Calculated properties

Compound  System  Functional  Remark  Activation barrier (from the adsorbed state) [eV]  Transition-state energy (relative to the separated reactants) [eV]  Overall barrier (largest rise from any state to a later one, desorption included) [eV]
(101) face of α-cristobalite (SiO2) bearing 4.9 single silanols (≡Si–OH) per square nanometre  reaction O-AlBr2* + H2O → O-AlBr(OH)* + HBr (co-reactant's ligand exchange; following O-H* + AlBr3 → O-AlBr2* + HBr; the grafted Al is bonded to one O and one OH of the surface), periodic cell with a 1.63 nm² cross section  HSE06-D3(BJ)//r2SCAN+rVV10  r2SCAN+rVV10 missed its lab check on barriers; a higher saddle may lie on the way; a lower path may exist; the products lie above the transition state; the saddle covers only part of the step  1.22  0.15  1.71